We ran r2SCAN+rVV10 on one N2 molecule in phosphosilicate glass with one P to eight Si (modelled as Si32P4O74) (at one cell's lowest site, centred 3.13 Å from the nearest atom of the undisturbed glass, closest contact N to O 3.08 Å) (remark: not checked against measurements; the glass is a bond-switching model) and found that its incorporation energy E_inc (free-gas reference, negative means bound) is -0.27 eV and its E_sol(with ZPE) − E_sol(without ZPE) is 0.03 eV.
We ran DFT (r2SCAN) on F trapped at a vacancy of Al in CoAl in Pm-3m (F next to 4 Al and 1 Co, one Co atom moved from its own site to a site of Al, including the vacancy's formation, F taken from F2 gas, removed Al referred to the pure element) (remark: not checked against measurements; run without spin, though r2SCAN would give the crystal moments; run without spin, though it lies lower with spin) and found that its E_sol (no ZPE) is 2.10 eV and its zero-point-corrected energy of solution ΔE_sol is 2.11 eV.
When one HF molecule in fluorosilicate glass (SiOF) with 7% F (modelled as Si36F8O68) (at one cell's lowest site, centred 2.54 Å from the nearest atom of the undisturbed glass, closest contact H to F 1.69 Å) is calculated with r2SCAN+rVV10 (remark: not checked against measurements; the glass is a bond-switching model), the incorporation energy E_inc (free-gas reference, negative means bound) is -0.48 eV and the E_sol(with ZPE) − E_sol(without ZPE) is 0.07 eV.
When a Si_Nb center in cubic Nb in Im-3m, no. 229 is calculated with PBEsol on r2SCAN geometries (remark: not checked against measurements), the impurity formation energy of Si with μ_Si = E_bulk(Si) is -1.22 eV.
We ran HSE06 on r2SCAN geometries on interstitial Bi in amorphous Si3N4 (charge state -1, EF at midgap, averaged over the lowest-energy site of each cell) (remark: not checked against measurements; a learned potential made the glass; the guest binds to a flaw of the glass in some cells) and found that its incorporation energy relative to an isolated Bi atom is 2.09 eV.
When one N2 molecule in SiOCN (amorphous, 11 at% H, model formula Si40O40N18C10H14) (energetically preferred site in one glass model, centered 2.93 Å from the nearest atom of the unperturbed network, closest approach N–H at 2.34 Å) is calculated with r2SCAN on r2SCAN+rVV10 geometries (remark: not checked against measurements; the glass is a bond-switching model; for the intact gas, which may also react with the glass), the incorporation energy E_inc (free-gas reference, negative means bound) is -0.10 eV.
We ran optB86b-vdW on r2SCAN geometries on Cu on Ti's site in TiAl3 in I4/mmm (remark: not checked against measurements) and found that its solution energy of Cu relative to bulk Cu and bulk Ti is 1.97 eV.
When O trapped at a vacancy of Al in cubic AlRu in Pm-3m, no. 221 (O coordination: 2 Al + 2 Ru, one Ru shifted from Ru site to Al site, includes vacancy creation, O source: H2O (H2 evolved), reference for removed Al: pure element) is calculated with DFT (r2SCAN) (remark: not checked against measurements), the E_sol (no ZPE) is 4.56 eV and the zero-point-corrected energy of solution ΔE_sol is 4.33 eV.
When interstitial Bi in amorphous Al2O3 (charge state +3, EF at midgap, averaged over the lowest-energy site of each cell) is calculated with DFT (r2SCAN) (remark: not checked against measurements; a learned potential made the glass; the glass settled further in some cells), the solution energy with bulk bismuth as the reference state is 3.66 eV and the incorporation energy relative to an isolated Bi atom is 1.38 eV.
When one Kr atom in amorphous phase of HfSiO4 (energetically preferred site in one glass model, centered 2.97 Å from the nearest atom of the unperturbed network, closest approach Kr–O at 3.08 Å) is calculated with r2SCAN on r2SCAN+rVV10 geometries (remark: not checked against measurements; a learned potential made the glass), the incorporation energy E_inc (free-gas reference, negative means bound) is 0.11 eV.
We ran optB86b-vdW on r2SCAN geometries on an Al_Zr center in hexagonal Zr in P6_3/mmc, no. 194 (remark: not checked against measurements) and found that its impurity formation energy of Al with μ_Al = E_bulk(Al) is -0.85 eV.
When an extra Cu atom in amorphous La2Hf2O7 (charge 0, mean over cells' lowest sites) is calculated with DD-PBE0 on r2SCAN geometries (remark: not checked against measurements; a learned potential made the glass; charge or spin leaves the guest in some cells), the incorporation energy relative to an isolated Cu atom is -0.74 eV.